Crystal & Symmetry & System & Functional & Remark & Result \\
\hline
L12 Al3Li(111) under a thin melt-quenched SiO2 layer & - & layer of 38 atoms per nm², mean of 2 samples, 111 Å² surface cell & r²SCAN & a learned potential made the layer & mean Al–O bond distance across the interface between added atoms and substrate 1.83 Å; mean Al–Si bond distance across the interface between added atoms and substrate 2.52 Å; mean Li–O bond distance across the interface between added atoms and substrate 2.02 Å; mean Li–Si bond distance across the interface between added atoms and substrate 2.75 Å \\
Lu,Ta co-doped antipolar orthorhombic Pbca HfO₂ with 3.12% Lu and 3.12% Ta on the cation sites & - & stress-free, one quasi-random Hf30LuTaO64 cell & LDA & not checked against measurements & shortest pseudocubic lattice parameter 4.950 Å; middle pseudocubic lattice parameter 5.003 Å; largest pseudocubic lattice parameter 5.178 Å \\
N on O's site in amorphous In-Ga-Zn oxide (In:Ga:Zn = 1:1:2) & - & at an O site originally bonded to Ga at 1.88 Å, Zn at 2.02 Å, Zn at 2.07 Å, Zn at 2.08 Å & HSE06 & a learned potential made the glass; not checked against measurements, and a related check on crystals missed; a single hole may be bound too weakly; one site in one model; may include the glass's own relaxation; includes a lasting rearrangement of the glass & effective two-electron correlation energy (U_eff) -0.03 eV \\
bare Ru(0001) surface & - & reaction Ru(EtCp)2 → C14H17Ru* + H* (by C-H scission; Ru(EtCp)2 = bis(ethylcyclopentadienyl)ruthenium) at a full inhibitor layer of trichloro(propyl)silane (bound by Si(nPr)Cl3 → SiC3H7Cl* + 2 Cl*; 1.3 per nm²), 1.57 nm² cell & rev-vdW-DF2//r²SCAN+rVV10 & not checked against measurements; the inhibitors move aside, over an unknown barrier & reaction energy from the separated reactants to the adsorbed products -2.18 eV \\
trinickel silicide & Pm3̄m, no. 221 & Si randomly substituted for Ni, 5.8 per 100 lattice sites, or 8% of the Ni sites, atoms at rest, averaged over directions & LDA + Kubo-Greenwood on PBEsol geometries & not checked against measurements; unreliable and perhaps mostly an artifact, as the method gives even the perfect crystal a sizable resistivity; the host has few or slow carriers, so it may be off severalfold & ρ0 89.0 micro-ohm cm; residual electrical resistivity normalized by defect concentration 15 μΩ cm per % of sites \\
gas-phase dissociative electron attachment e⁻ + Fe(CO)4(CNMe) → Fe(CO)4⁻ + CNMe & - & CNMe: methyl isocyanide & r²SCAN-D4//ωB97X-D3(BJ) & not checked against measurements; the double hybrid and the other functionals disagree & thermochemical reaction threshold ΔE(0 K) -0.52 eV \\
single Cu adatom on the Ta_0.75In_0.25 top layer of Ta(110) & - & - & PBEsol & not checked against measurements; the added element's arrangement is assumed & ΔE_hop, easy direction 0.773 eV \\
amorphous SiO₂ with 4.1 OH/nm² & - & (2,4-dimethylpentadienyl)(ethylcyclopentadienyl)ruthenium adsorbed on a full inhibitor layer of butylphosphonic acid (bound by BuPO3H2 + OH* → PC4H10O3* + H2O; 3.4 per nm²), 1.45 nm² cell & r²SCAN+rVV10 & not checked against measurements; one patch of a glass that a learned potential made; the slab has a lower form & energy change on adsorption of the intact molecule (negative if bound) -0.88 eV \\
isolated Rh adatom on Rh(100) & - & - & r²SCAN+rVV10 & the program warned about an electronic state & d_min(adatom–Rh) at the lowest-energy adsorption site 2.51 Å; adsorption height at the most stable site, measured from the clean surface's topmost atom 1.66 Å; Bader charge at the most stable site 0.00 e; magnitude of the adatom's Hirshfeld magnetic moment (spin only) at the lowest-energy site 0.93 μ_B \\
reactant complex of the gas-phase reaction HN(CH3)2 + Si(OH)3(Si(OH)3) → SiH(OH)3 + Si(OH)3(N(CH3)2) & - & singlet; second reactant: a molecular model of an oxygen vacancy, which is an Si-Si bond; surface modeled: silica & ωB97X-D3(BJ) & - & length of the H–N bond that is cleaved in the reaction 1.02 Å; MBO(H–N) for the bond broken during the reaction 0.95; d(Si–Si) of the breaking bond 2.33 Å; bond order (Mayer) of the cleaving Si–Si bond 0.88; r_H–Si (bond formed during the reaction) 3.34 Å; H-Si MBO (bond formed on reaction) 0.00 \\
amorphous Ga-Zn oxide (Ga:Zn = 1:1) & - & Zn atom (neighbours O at 1.98, 2.01, 2.08 and 2.14 Å; nearest metal Ga at 2.91 Å; 2.14 Å from the defect) at an O vacancy (charge +1; the missing O was bonded to 2 Ga and 1 Zn; nearest metals Ga at 1.8 Å, Zn at 2.1 Å, Ga at 2.6 Å, Zn at 3.2 Å and Ga at 3.5 Å) & r²SCAN & a learned potential made the glass; this form is never the stable one in HSE06 & Ns↑ − Ns↓ in the atom's PAW sphere 0.012 electrons; p-orbital spin population in the atom's PAW sphere 0.013 electrons; d-orbital spin population in the atom's PAW sphere 0.010 electrons \\
Si(100)-(2×1) passivated with one H per dimer atom (two per dimer) & - & etch step (*Ge)2(*GeH)SiF + HF(g) + H2O(g) → (*Ge)(*GeH)SiF2 + *GeH + H2O(g) (HF breaking the Si-Ge back bond, with H2O as the proton's relay; Ge in place of three of the site's Si neighbours), 1.18 nm² cell & rev-vdW-DF2//r²SCAN+rVV10 & not checked against measurements & total adsorption energy of both molecules before reaction, negative if bound -0.78 eV; overall reaction energy, separated reactants to separated products -0.63 eV; reaction energy from the separated reactants to the adsorbed products, before desorption -0.92 eV; desorption energy (E_des) of the gas-phase product 0.29 eV \\
bare W(110) surface & - & reaction MoF6 → MoF5* + F* at a full inhibitor layer of bis(dimethylamino)dimethylsilane (bound by SiMe2(NMe2)2 → SiC4H12N* + C2H6N*; 1.3 per nm²), less one molecule per cell,, 1.48 nm² cell & rev-vdW-DF2//r²SCAN+rVV10 & not checked against measurements & reaction energy from the separated reactants to the adsorbed products -4.96 eV \\
the second intermediate in the aqueous cleavage of the Si-N bond of Si(NH2)3-NHSiF3 (a cluster model of silicon nitride) by water (helped by H3PO4) & - & 3 further explicit waters, etchant at 1 mol/L, associative path; at this point: adduct & B3LYP-D4/C-PCM & - & internuclear distance of the scissile Si–N bond to the leaving group 1.742 Å; length of the new Si-O bond 1.824 Å; angle of the new bond relative to the bond to the leaving group 89 deg \\
a-InGaZnO₄ obtained at a quenching rate of 3 K ps⁻¹ & - & Zn atom (neighbours O at 1.96, 2.02 and 2.03 Å; H at 1.61 Å; nearest metal Zn at 2.65 Å; 1.61 Å from the defect) at an O vacancy holding one H (charge -1; as H on metal; the missing O was bonded to 2 In, 1 Ga and 1 Zn; nearest metals In at 1.3 Å, In at 2.1 Å, Ga at 2.3 Å, Zn at 2.7 Å and Ga at 3.4 Å) & r²SCAN & such values missed their lab check; a learned potential made the glass; metals trap two of the electrons, and in HSE06 such forms are almost never as stable as charge +1 & electric quadrupole interaction constant C_Q(⁶⁷Zn) -14.4 MHz; EFG asymmetry parameter η 0.26 \\
C at the Σ13 (431)[-111] symmetric tilt grain boundary in fcc Cu & - & interstitial, 1.02 solute atoms per nm² & r²SCAN & the solute changed the boundary's structure & shortest C–Cu interatomic distance 2.01 Å; Bader charge on the carbon solute -1.02 e; extra boundary-normal displacement of the grains compared with the clean boundary (positive = expansion) 0.05 Å \\
ZrO₂ (polar orthorhombic Pca2₁) doped with Gd on 18.8% of the cation sublattice and charge-balanced by vacancies on 4.69% of O sites & - & stress-free, one quasi-random Zr26Gd6O61 cell, single domain, axis 1 the long one and 3 along the polarization as counted from fluorite & PBEsol & not checked against measurements; the polar phase is strongly distorted; a more distorted form of the stress-free polar phase is lower; linear only in small strains; functionals disagree widely & e33 -0.27 C/m2 \\
transfer of one H atom from adsorbed cyclo[C(CH₂CH₃)(SiH)CHCHCHCH] to the surface, giving cyclo[C(CH₂CH₃)(Si)CHCHCHCH]*, on the silicon-terminated (111) facet of NiSi₂ & - & - & r²SCAN+rVV10//rev-vdW-DF2 & the same calculation in rev-vdW-DF2 missed its lab check & forward barrier Ea,fwd, referenced to the adsorbed reactant 1.04 eV \\
an adlayer of (CH3)3CN on Si-terminated TaSi2(10-12) & - & 2.04 nm² cell & rev-vdW-DF2 & the surface itself rearranges; a forced packing, past saturation; may be far too high, as forms that rebuild the surface were set aside & work function of the adsorbate-covered surface at 4.9 per nm² 3.56 eV; average Bader charge per adsorbate at a coverage of 4.9 nm⁻² -1.34 e \\
Mo adatom on bare MgO(100) & - & - & rev-vdW-DF2 & the same calculation in r2SCAN+rVV10 missed its lab check on barriers & ΔE_hop, easy direction 0.141 eV \\
IrSi & Pnma & free-standing 0.95 nm diameter [100] nanowire, 28 atoms per repeat, as Ir14Si14, 300 K, current along the wire & RPBE on rescaled r²SCAN geometries & not checked against measurements & ballistic quantum conductance at ΔEF = -0.2 eV 4.27 G₀; ballistic quantum conductance at ΔEF = -0.1 eV 2.52 G₀; ballistic quantum conductance at ΔEF = +0.1 eV 2.92 G₀; ballistic quantum conductance at ΔEF = +0.2 eV 2.11 G₀ \\
adsorbed SiCl₂CH₂CHCH₂ on Co/Si-terminated CoSi₂(110) & - & - & RPBE//rev-vdW-DF2 & the same calculation in rev-vdW-DF2 missed its lab check & formation energy relative to CH₄(g), SiH₄(g), HCl(g) and H₂(g) 1.12 eV \\
interstitial hydrogen in amorphous indium zinc oxide (In:Zn = 2:1) & - & mean over sites & DD-PBE0 & a learned potential made the glass; not checked against measurements; some of its traps are shallow in r2SCAN, and may ionise in a larger cell & total energy of the O–H configuration with two electrons trapped nearby minus that of the hydride, both at charge -1 -0.54 eV \\
gas-phase proton-transfer reaction Ga(C₂H₅)₃ + N₂H₄ → Ga(NH₂NH)(C₂H₅)₂ + C₂H₆ & - & - & transition-state theory with Eckart tunneling on PBE0-D3(BJ)//ωB97X-D3(BJ) & the same calculation in ωB97M-V missed its lab check on rates & log10 of the high-pressure-limit rate constant (cm³ molecule⁻¹ s⁻¹) at 100 °C -21.3; log10 of the high-pressure-limit rate constant (cm³ molecule⁻¹ s⁻¹) at 200 °C -20.0; log10 of the high-pressure-limit rate constant (cm³ molecule⁻¹ s⁻¹) at 300 °C -19.0; log10 of the high-pressure-limit rate constant (cm³ molecule⁻¹ s⁻¹) at 400 °C -18.3 \\
gaseous InBr3(C2H4) & - & name: tribromo(ethylene)indium & binary-encounter-Bethe (BEB) theory on Hartree-Fock orbitals with an ωB97M-V threshold & not checked against measurements & electron-impact TICS at 100 eV 19.5 Å²; electron-impact TICS at 200 eV 15.0 Å²; electron-impact TICS at 500 eV 8.72 Å²; electron-impact TICS at 1000 eV 5.28 Å² \\
gas-phase dissociative electron attachment e⁻ + SiMe(OEt) → Si(OEt)⁻ + CH3 & - & - & B2GP-PLYP-D3(BJ)//ωB97X-D3(BJ) & not checked against measurements & thermochemical reaction threshold ΔE(0 K) 2.68 eV \\
gas-phase dissociative ionization e⁻ + BF3(py) → BF3⁺ + pyridine + 2 e⁻ & - & py: pyridine & PBE0-D3(BJ)//ωB97X-D3(BJ) & not checked against measurements & thermochemical reaction threshold ΔE(0 K) 16.09 eV \\
Re adatom on free-standing monovacancy graphene (one C atom missing) & - & - & rev-vdW-DF2 on r²SCAN+rVV10 geometries & the same calculation in r2SCAN+rVV10 missed its lab check; a second code binds it more weakly & E_ads at the most favorable site, referenced to the isolated atom, positive for binding 8.32 eV; penetration transition-state energy vs. free atom -4.50 eV \\
ZnEt2 adsorbed on Ge(100)-(2×1), with one Cl on each dimer atom & - & coverage 0.78 per nm², reacted: split into ZnC2H5Cl (with Cl from the surface, unbound) and C2H5 (on Ge), 1 Zn-C bond opened & ωB97M-V//r²SCAN+rVV10 & not checked against measurements; other products may be lower & reactive adsorption energy E_ads vs. gas-phase adsorbate (more negative = stronger binding) -1.77 eV \\
wurtzite-type AlN with indium substituted on 8.33% and lanthanum on 8.33% of the cation sites & - & stress-free, one quasi-random Al40In4La4N48 cell & LDA & not checked against measurements & a-axis lattice parameter 3.190 Å; unit-cell dimension along the c axis 5.105 Å \\
near-interface oxygen vacancy in a-Al₂O₃/a-InGaZn₄O₇ & - & 3.9 Å into the amorphous Al2O3 from interface 2, at a site bonded to 4 Al & HSE06 & one site in one model; one charge is only metastable; a nearby site is lower; a lower state of another sort isn't counted; a lower structure may be missing; this method missed its lab check; includes rebonding & ΔQ (+2/0) 12.9 amu^½ Å \\
wurtzite-structure AlN with 16.7% of its cation sites occupied by B & - & (0001) film at -3% biaxial strain, one quasi-random Al40B8N48 cell, lowest unconstrained path found for polarization reversal in 48 formula units & r²SCAN+rVV10 & - & saddle-point volume per cation site 18.89 Å³; c/a ratio in the transition-state geometry 1.739; theoretical bandgap (at the transition state) 4.44 eV \\